DFT results

amorphous In-Ga-Zn oxide (In:Ga:Zn = 1:4:1), O atom (bonded to 2 In and 1 Ga at 1.81 to 2.22 Å), defect-free, quenched sample 3 | DFT (r2SCAN) (remark: such values missed their lab check; a learned potential made the glass) | quadrupole coupling C_Q of ¹⁷O: 4.38 MHz | field-gradient asymmetry η: 0.54
amorphous ternary oxide containing gallium and zinc in a mole ratio of 1 to 5, O atom (bonded to 4 Zn at 1.91 to 2.08 Å), pristine structure from quench run 3 | HSE06 on r²SCAN geometries (remark: such values missed their lab check; a learned potential made the glass) | quadrupole coupling C_Q of ¹⁷O: -2.75 MHz
amorphous ternary oxide containing indium and gallium in a mole ratio of 2 to 1, O atom (neighbours Ga at 1.88 Å (which has 5 O), In at 2.07 Å (5 O), In at 2.22 Å (6 O); 3.53 Å from the defect) at an O vacancy (charge +2; the missing O was bonded to 2 In and 1 Ga; nearest metals Ga at 2.6 Å, In at 2.6 Å, In at 2.8 Å, In at 3.2 Å and In at 3.4 Å) | HSE06 on r²SCAN geometries (remark: such values missed their lab check; a learned potential made the glass; includes a lasting rearrangement of the glass) | quadrupole coupling C_Q of ¹⁷O: 5.07 MHz | field-gradient asymmetry η: 0.49
amorphous 2:3:1 indium-gallium-zinc oxide, O atom (bonded to 3 Ga; 3.45 Å from the defect) at interstitial H (charge -1; as a hydroxyl; nearest metals Ga at 2.4 Å, Ga at 2.5 Å, In at 2.6 Å, Ga at 2.7 Å and In at 2.9 Å) | LAK on r²SCAN geometries (remark: such values missed their lab check; a learned potential made the glass; it may ionize in a larger cell; metals trap two of the electrons, and in HSE06 such forms are almost never as stable as charge +1) | quadrupole coupling C_Q of ¹⁷O: 4.04 MHz